Q: What does DFT (PBEsol) give for AgCuAl in Imm2 (at a pressure of 6 GPa)?
A: The maximum first-shell bond length around silver is 3.191 Å and the relative change in volume ΔV/V_0 is -4.086 %.

Q: What does r2SCAN meta-GGA give for Cu4Ag2GaSn in Amm2?
A: The maximum first-shell bond length around silver is 3.135 Å.

Q: What does DFT (PBEsol) give for AgAlO2 in Pna21 ((010) in-plane biaxial strain of -2.4%)?
A: The maximum first-shell bond length around silver is 2.454 Å and the relative change in the (010) interplanar spacing is 2.814 %.

Q: What does DFT (PBEsol) give for MoAg in Cmmm (+2.4% biaxial strain in the (010) plane)?
A: The maximum first-shell bond length around silver is 2.987 Å and the relative change in the (010) interplanar spacing is -3.511 %.

Task: estimate the r2SCAN meta-GGA result for CuAgCr2Ti2S8 in Imm2 (+2% uniaxial strain along [100]).
Answer: maximum first-shell bond length around silver 2.426 Å and average lateral strain -0.610 %

Task: estimate the DFT (PBE) result for LiAgGeO3 in Pmm2.
Answer: maximum first-shell bond length around silver 2.508 Å

Task: estimate the DFT (PBEsol) result for Ag6SnSb in Pmm2 ((001) in-plane biaxial strain of +2%).
Answer: maximum first-shell bond length around silver 3.084 Å and relative change in the (001) interplanar spacing -2.341 %

Task: estimate the DFT (PBE) result for Ag5CuSn2 in Pmm2 ((100) in-plane biaxial strain of -3%).
Answer: maximum first-shell bond length around silver 3.018 Å and relative change in the (100) interplanar spacing 3.702 %

Task: estimate the r2SCAN meta-GGA result for beta-Ag2Se ((001) in-plane biaxial strain of -1.5%).
Answer: maximum first-shell bond length around silver 3.677 Å and relative change in the (001) interplanar spacing 2.698 %

Task: estimate the DFT (PBEsol) result for CoAgCu in Imm2 (at a pressure of 6 GPa).
Answer: maximum first-shell bond length around silver 2.624 Å and relative change in volume ΔV/V_0 -3.485 %

Task: estimate the r2SCAN meta-GGA result for AgCu4Al5 in C2/m (+2.4% strain applied along the [010] axis).
Answer: maximum first-shell bond length around silver 2.719 Å and average lateral strain -0.713 %

Task: estimate the DFT (PBEsol) result for Ni3Ag3Sn2 in Pm ((001) in-plane biaxial strain of +3%).
Answer: maximum first-shell bond length around silver 3.338 Å and relative change in the (001) interplanar spacing -2.670 %